First-principles data

Calculations on a single Co adatom on Ru(0001) with 0.25 ML W substituted into the top layer with r2SCAN+rVV10 (remark: the added element's arrangement is assumed) yield a distance to the closest Ru atom at the energetically most favorable site of 2.43 angstrom, an adatom height at the lowest-energy site, relative to the outermost atom of the clean surface of 1.85 angstrom, a q_Bader at the most stable adsorption site of 0.23 e and an unsigned Hirshfeld spin moment of the adatom in its ground-state adsorption site of 2.29 μB.